DFT results

Q: What does GGA-PBEsol give for orthorhombic Hf2CoAl3 in Cmmm (in the Ti2CoAl3 lattice)?
A: The theoretical band gap is 0.0 eV.

Task: estimate the r²SCAN result for orthorhombic Ag2GeSSe2 in Cmc21 ((001) plane strained biaxially by +2.4%, remaining dimensions unchanged).
Answer: theoretical band gap 0.4 eV

Measurements on unstrained Bi2S3 (Pnma) find a band gap of 1.3 eV (298 K).
Task: estimate the HSE06+D3(BJ) result for bismuthinite (Bi2S3) ((100) plane strained biaxially by +3%, remaining dimensions unchanged).
Answer: theoretical band gap 2.1 eV

Task: estimate the DFT-LDA result for hexagonal Hf2ZrW3N6 in P-62m.
Answer: theoretical band gap 0.0 eV

Task: estimate the BEEF-vdW result for NbRe2S4Se2 in P3m1.
Answer: theoretical band gap 0.0 eV

Q: What does GLLB-SC give for perfluoronaphthalene (C10F8) (pressurized to 1.5 GPa)?
A: The theoretical band gap is 4.4 eV.

Task: estimate the HSE result for Cd4PbTe5 in R-3m (at 1.5 GPa).
Answer: theoretical band gap 0.0 eV

Experiment gives PbCl2 (Pnma) a band gap of 4.86 eV (orthorhombic, 5 K, from n=1 and n=2 excitons, assumed hydrogenic, exciton series).
Task: estimate the HSE result for cotunnite (PbCl2) in Pnma.
Answer: theoretical band gap 4.9 eV

Task: estimate the TASK result for cubic Rb2AuNiF6 in Fm-3m (in the Rb2AgNiF6 lattice).
Answer: theoretical band gap 0.0 eV

In experiments on unstrained GaAs0.5Sb0.5 (alloy, F-43m), the band gap is 0.81 eV.
Q: What does GGA-PBEsol give for trigonal ordered GaAs0.5Sb0.5 in P3m1 (in the Ga2PSb lattice)?
A: The theoretical band gap is 0.0 eV.

Q: What does HSE give for IrCu5 in P4/mmm?
A: The theoretical band gap is 0.0 eV.

Q: What does PBEsol+DMFT give for trigonal NbPt3Se6Te2 in P3m1?
A: The theoretical band gap is 0.0 eV.

Q: What does OFR2 give for tetragonal CaNiO2 in P4/mmm (pressurized to 4 GPa)?
A: The theoretical band gap is 0.0 eV.

Q: What does TPSSh give for monoclinic ZrPtS4 in P2/m (under uniaxial strain of +1% in the [001] direction)?
A: The theoretical band gap is 1.3 eV.

In experiments on unstrained Fe3Al (Fm-3m), the band gap is 0 eV (metallic, no gap).
Task: estimate the HISS result for D03 Fe3Al (under uniaxial strain of -1.2% in the [111] direction).
Answer: theoretical band gap 0.0 eV

Task: estimate the TASK result for wolframite InTaO4 in P2/c (-0.5% isotropic strain within the (001) plane).
Answer: theoretical band gap 5.0 eV

Q: What does PBEsol+D3 give for orthorhombic ordered In0.5Ga0.25Al0.25N in Imm2 (+2% isotropic strain within the (001) plane)?
A: The theoretical band gap is 0.4 eV.

Task: estimate the HSE result for Ca3Sc3Sn2TaO14 in P321.
Answer: theoretical band gap 4.7 eV

Q: What does HSE give for tetragonal CoPd4Ni2Cu in P4mm (+2% isotropic strain within the (001) plane) (remark: doubtful: it relaxed to a cell whose proportions differ from the given one's by over 8%)?
A: The theoretical band gap is 0.0 eV.

Task: estimate the HSE result for orthorhombic NbWMo4 in Cmmm.
Answer: theoretical band gap 0.0 eV

Q: What does GGA-PBEsol give for cubic CrMn2Pt in Fm-3m (in the CrMn2Co lattice) (remark: doubtful)?
A: The theoretical band gap is 0.0 eV.

Task: estimate the AM05 result for tetragonal Ti2Fe2Ir2SnAl in P-4m2 (under uniaxial strain of -3% in the [110] direction).
Answer: theoretical band gap 0.0 eV

Task: estimate the HSE06+D3 result for triclinic C4H6N2Se4 in P-1 (pressurized to 1 GPa).
Answer: theoretical band gap 1.4 eV

Q: What does evGW0@r2SCAN give for rhombohedral GeBr3 in R-3?
A: The theoretical band gap is 5.7 eV.

In the lab, Al2S3 (wurtzite) shows a band gap of 4.1 eV (298 K).
Q: What does HSE give for Al2S3 in I41md?
A: The theoretical band gap is 4.3 eV.

Q: What does HSE give for Ru2TaVO8 in Imm2 (-1.2% biaxial strain in the (010) plane)?
A: The theoretical band gap is 0.0 eV.

Task: estimate the GW (G0W0 from PBE) result for triclinic ordered CuZn0.5Cd0.5GaS3 in P1 (+2.4% isotropic strain within the (001) plane).
Answer: theoretical band gap 0.9 eV

Task: estimate the SCAN+rVV10 result for La5As4Sb in I4/mmm.
Answer: theoretical band gap 0.0 eV

Q: What does HSE12 give for monoclinic HfTaTeSSe2 in Pm (+1.2% isotropic strain within the (001) plane)?
A: The theoretical band gap is 0.0 eV.

Task: estimate the BEEF-vdW result for tetragonal Mn3Ni2 in P4/mmm (remark: doubtful).
Answer: theoretical band gap 0.0 eV

Task: estimate the HSE result for tetragonal BaIrSn in P4/nmm (in the BaIrGe lattice).
Answer: theoretical band gap 0.0 eV

In experiments on unstrained W2C (orthorhombic, Pbcn), the band gap is 0 eV (metallic, no gap).
Task: estimate the r²SCAN result for W2C in P-31m (+2% biaxial strain in the (11-20) plane, other dimensions held).
Answer: theoretical band gap 0.0 eV